Task: estimate the r²SCAN+rVV10 result for a film of MgO(100) (Fm-3m) on In2Si2O7(010) (C2/m).
Answer: work of separation 1.20 J/m², shortest distance across 2.09 Å and interface dipole -0.70 eV

Q: What does r²SCAN+rVV10 give for a film of YScO3(001) (Pnma) on KTaO3(110) (Pm-3m)?
A: The work of separation is 2.91 J/m², the shortest distance across is 1.99 Å and the interface dipole is -0.36 eV.

Q: What does r²SCAN+rVV10 give for Sr(111) on Zr-ended ZrB2(0001) (aluminium diboride structure)?
A: The work of separation is 1.90 J/m², the work of adhesion (at most twice the metal's surface energy) is 0.86 J/m², the contact angle is 0 degrees and the spacing is 3.21 Å.

Q: What does HSE06 with spin–orbit coupling give for the InP/InxAl1−xAs (x = 0.875) heterojunction, pseudomorphic on InP(001)?
A: The electron barrier from the first layer into the second is -0.296 eV, the hole barrier from the first layer into the second is -0.488 eV, the calculated first layer's gap is 1.384 eV and the calculated second layer's gap is 0.600 eV.